First-principles data

## AgCa3CuMg (space group I4/mmm)
HSE06 results
average volume per atom: 27 Å³ per atom

## Cd3Mg2S5 (space group Imm2), biaxial ε∥ = +2%, (100) plane
r²SCAN results
lattice parameter along the a axis: 4.020 angstrom
lattice parameter b: 20.89 angstrom
lattice parameter c: 5.901 angstrom
D_calc: 3.661 g/cm³
average nearest-neighbor distance: 2.506 angstrom
minimum first-shell coordination distance d_min of Cd: 2.553 angstrom

## Na4RaP2 (space group R-3m), -2% uniaxial strain along [1-100]
HSE06 results
theoretical band gap: 1.3 eV

## BiScSe3 (space group P21/m)
PBEsol results
remark: doubtful
⟨ε∞⟩: 12.02
long-wavelength index of refraction (isotropic average): 3.466

## F6NaRb2Rh (space group Fm-3m)
PET-OMAD-S (machine-learned potential) results
G_VRH: 22.85 GPa
aggregate Young's modulus Y (VRH): 58.12 GPa
C11: 84.03 GPa
C12: 21.60 GPa
C44: 18.51 GPa
ν_VRH: 0.272

## Cs2Pb2STe2 (space group C2/m)
r²SCAN results
average distance between Cs and its 2 nearest neighbours: 3.587 angstrom

## InO6Sc3 (space group P-3m1)
HSE06 results
ΔEf: -3.1 eV atom⁻¹

## Si4Sn (space group R-3m)
r²SCAN results
remark: without LO-TO splitting
highest optical phonon frequency at Γ: 497 1/cm

## HfTaSi2 (space group P4/mmm), on the lattice of HfTaAl2
LDA results
remark: doubtful
average electron speed at the Fermi level: 4.876 10⁵ m/s

## Al2TaTi (space group P2/m)
PET-MAD-S 1.6 (machine-learned potential) results
ΔEf: -0.2 eV atom⁻¹

## NaZnBi (space group P63mc)
PBEsol results
bulk modulus: 39 GPa

## magnesium orthogermanate (space group I-42m)
evGW0@r2SCAN results
theoretical lowest direct bandgap: 7.037 eV
measured: Mg2GeO4 (spinel, Fd-3m): optical gap = 5.1 eV (film, spectroscopic ellipsometry)

## AgAu2NaSe2 (space group C2/m)
r2SCAN+D3(BJ)-ATM results
hole effective mass (harmonic mean over directions): 0.567 m0

## MnHgSeTe (space group P3m1)
PET-OMat-S (machine-learned potential) results
remark: not the ground state
G_VRH: 11.96 GPa
aggregate Young's modulus Y (VRH): 32.51 GPa
C11: 53.79 GPa
C12: 32.34 GPa
C13: 26.96 GPa
C33: 65.14 GPa

## AsPTa2 (space group Pmc21), constrained to the Mo2AsP lattice
r²SCAN results
λ: 0.257
electron MFP at 300 K: 8.352 nm

## Be2Hg2ZnS5 (space group I-4m2), -3.6% uniaxial strain along [110]
PET-MAD-S 1.6 (machine-learned potential) results
average volume per atom: 19 Å³ per atom

## MgCuInTe2S (space group Cm)
PBEsol results
bulk modulus: 51 GPa

## Ag3Al4Co (space group P4/mmm)
HSE06 results
ΔEf: -0.1 eV atom⁻¹

## Y3CuGa2Al3 (space group P-62m)
LDA results
density of states within about 0.2 eV of the Fermi energy: 0.403 states/eV per atom

## SnGe (space group P3m1), -0.75% biaxial strain in the (11-20) plane
r²SCAN results
E_strained − E_unstrained: 1.276 meV per atom
average in-plane stress (tensile positive): -0.931 GPa

## NbRu3Si4 (space group R3)
optB88-vdW results
density of states within about 0.2 eV of the Fermi energy: 0.539 states/eV per atom

## HKSn (space group P21/m)
vdW-DF-C09 results
transverse wave speed cT in a polycrystalline solid: 1.765 km s⁻¹
Debye temperature (elastic): 196.0 K

## GaPSSe3 (space group P1)
vdW-DF-cx results
theoretical band gap: 1.3 eV

## delta-Al3Ni2 (space group P-3m1)
HISS results
density of states within about 0.2 eV of the Fermi energy: 0.194 states/eV per atom